DFT results

| crystal | system | method | remark | result |
|---|---|---|---|---|
| Al/Co-terminated CoAl(110) with one Co atom 0.2 Å below the surface replaced by Pt | - | BEEF-vdW on rescaled rev-vdW-DF2 geometries | the same calculation in rev-vdW-DF2 missed its lab check on pure metals | Pt-on-Co substitutional formation energy E_form with chemical potentials from the elemental solids (Co ferromagnetic) -1.54 eV; seg. energy (ref. like site at depth 4.1 Å, negative favors this site) -1.06 eV |
| Al in place of one Mo atom 5.2 Å below the Mo(111) surface | - | r2SCAN+rVV10 on rescaled rev-vdW-DF2 geometries | the same calculation in rev-vdW-DF2 missed its lab check on pure metals | Al-for-Mo substitution energy vs. solid aluminum and molybdenum -0.11 eV |
| C_Ta defect 1.3 Å beneath the Al-terminated (110) surface of Al3Ta | optimized geometry has C off its nominal site | rev-vdW-DF2 | this method missed its lab check on pure metals | C-on-Ta formation energy E_form (chemical potentials: gas-phase CH4 − 2 H2 for C, elemental solid for Ta) 4.19 eV; seg. energy (ref. like site at depth 4.0 Å, negative favors this site) -0.10 eV |
| substitutional Cl at the Al site 4.2 Å below the Al/Ru-terminated RuAl(110) surface | - | RPBE on rescaled rev-vdW-DF2 geometries | the same calculation in rev-vdW-DF2 missed its lab check on pure metals | substitution energy ΔE_sub (Cl source: HCl gas minus 0.5 H2, Al sink: solid Al) 5.42 eV |